formula & space group & system & method & result \\
\hline
Ta2Ni4Al3Ga3 & I4/mmm & on the lattice of V2Ni4Al3Ga3 & PBEsol & lowest optical phonon at the zone centre (negative if imaginary) 96.57 cm⁻¹ \\
TaMo$_8$ & I4/mmm & at 3 gigapascals & EAM (force field) & lowest optical phonon at the zone centre (negative if imaginary) 114.2 cm⁻¹ \\
Lu3CuO6 & P-1 & +3% uniaxial strain along [100] & r2SCAN & lowest optical phonon at the zone centre (negative if imaginary) 70.48 cm⁻¹ \\
Ba$_4$GeP & P4/mmm & - & HSE06 & lowest optical phonon at the zone centre (negative if imaginary) 31.87 cm⁻¹ \\
Y$_3$Sc$_2$In$_2$N$_7$ & R-3m & - & PET-MAD-S 1.6 (machine-learned potential) & lowest optical phonon at the zone centre (negative if imaginary) 62.97 cm⁻¹; mean lattice thermal conductivity at 300 K 7.547 W/(m K); lattice thermal conductivity across the c axis at 300 K 8.304 W/(m K); lattice thermal conductivity along the c axis at 300 K 6.032 W/(m K); mean lattice thermal conductivity at 300 K with a single isotope of each element 7.550 W/(m K) \\
K2TeCl4 & I4/mmm & - & PBEsol & lowest optical phonon at the zone centre (negative if imaginary) 48.21 cm⁻¹ \\
HfAuCu$_4$ & F-43m & ε$_{biax}$ = +1% in the (001) plane & r2SCAN & lowest optical phonon at the zone centre (negative if imaginary) 96.91 cm⁻¹ \\
In$_5$P$_4$As & I-4m2 & - & r2SCAN & lowest optical phonon at the zone centre (negative if imaginary) 49.46 cm⁻¹; mean lattice thermal conductivity at 300 K 35.37 W/(m K); lattice thermal conductivity across the c axis at 300 K 39.10 W/(m K); mean lattice thermal conductivity at 300 K with a single isotope of each element 35.51 W/(m K) \\
Ba2AuCu & Fm-3m & on the lattice of Ca2AuCu & r2SCAN & lowest optical phonon at the zone centre (negative if imaginary) 81.61 cm⁻¹ \\
Zr2GaC & R3m & - & PBEsol & lowest optical phonon at the zone centre (negative if imaginary) 104.8 cm⁻¹ \\
AgCuZnSiTe4 & I-4 & - & r2SCAN & lowest optical phonon at the zone centre (negative if imaginary) 43.93 cm⁻¹; mean lattice thermal conductivity at 300 K 2.929 W/(m K); lattice thermal conductivity across the c axis at 300 K 3.126 W/(m K); lattice thermal conductivity along the c axis at 300 K 2.536 W/(m K); mean lattice thermal conductivity at 300 K with a single isotope of each element 2.973 W/(m K) \\
Y$_4$AsBiSb$_2$ & Cmmm & ε$_{biax}$ = -2.4% in the (001) plane & HSE06 & lowest optical phonon at the zone centre (negative if imaginary) 64.41 cm⁻¹ \\